Simulation summary

With PBEsol, we obtain for Cs4Na2Li2Te3Se in Fmm2 a heat of formation of -1.05 eV atom⁻¹. With PBEsol, we obtain for CdZnO₂ in Cmc2₁, No. 36 a heat of formation of -1.21 eV atom⁻¹. Calculations on La₆Ga₂BC in Cm, No. 8 with r2SCAN yield a heat of formation of -0.31 eV atom⁻¹. With HSE06, we obtain for Ca₂Al₂SiGeO₈F₂ in C2, No. 5 a heat of formation of -3.05 eV atom⁻¹.